DFT results

## ordered Pd7In0.5Ga0.5 (P4/mmm, #123)
r2SCAN results
ħω_p (intraband, unscreened): 4.72 eV
lowest bare plasma energy over all polarisations: 4.38 eV
Q_LSP (−ε′/ε″) at 633 nm: 0.69
total solar absorptance of an opaque surface: 30 %
daylight transmission at 10 nm thickness: 25 %
hyperbolic window width: 0.00 eV

## LaRu2P2 (I4/mmm)
r2SCAN results
ħω_p (intraband, unscreened): 4.37 eV
lowest bare plasma energy over all polarisations: 3.91 eV
first (lowest) plasmon energy: 17.22 eV
total solar absorptance of an opaque surface: 51 %
daylight transmission at 10 nm thickness: 30 %
hyperbolic window width: 0.00 eV

## Hf4MnIr3 (I4/mmm, #139)
r2SCAN results
ħω_p (intraband, unscreened): 4.09 eV
lowest bare plasma energy over all polarisations: 3.75 eV
first (lowest) plasmon energy: 13.83 eV
total solar absorptance of an opaque surface: 44 %
daylight transmission at 10 nm thickness: 21 %
hyperbolic window width: 0.00 eV

## LaAuZn (P-6m2, #187)
r2SCAN results
ħω_p (intraband, unscreened): 4.62 eV
lowest bare plasma energy over all polarisations: 3.96 eV
first (lowest) plasmon energy: 12.29 eV
Q_LSP (−ε′/ε″) at 633 nm: 0.95
total solar absorptance of an opaque surface: 33 %
daylight transmission at 10 nm thickness: 41 %

## FeCoNi2 (Cmmm)
r2SCAN results
ħω_p (intraband, unscreened): 6.93 eV
lowest bare plasma energy over all polarisations: 6.72 eV
first (lowest) plasmon energy: 11.67 eV
Q_LSP (−ε′/ε″) at 633 nm: 0.33
total solar absorptance of an opaque surface: 32 %
daylight transmission at 10 nm thickness: 18 %

## CuAl (P6/mmm, #191)
r2SCAN results
ħω_p (intraband, unscreened): 6.44 eV
lowest bare plasma energy over all polarisations: 5.82 eV
first (lowest) plasmon energy: 15.15 eV
Q_LSP (−ε′/ε″) at 633 nm: 0.71
total solar absorptance of an opaque surface: 32 %
daylight transmission at 10 nm thickness: 30 %

## La2Au4Ga3Ge (P-4m2, #115)
r2SCAN results
ħω_p (intraband, unscreened): 4.71 eV
lowest bare plasma energy over all polarisations: 3.45 eV
first (lowest) plasmon energy: 12.86 eV
Q_LSP (−ε′/ε″) at 633 nm: 0.35
total solar absorptance of an opaque surface: 38 %
daylight transmission at 10 nm thickness: 27 %

## RhIrCuGe (F-43m)
r2SCAN results
ħω_p (intraband, unscreened): 5.70 eV
first (lowest) plasmon energy: 20.45 eV
Q_LSP (−ε′/ε″) at 633 nm: 0.16
total solar absorptance of an opaque surface: 43 %
daylight transmission at 10 nm thickness: 26 %
average interband dielectric loss factor ε″ over the 800–2500 nm band: 21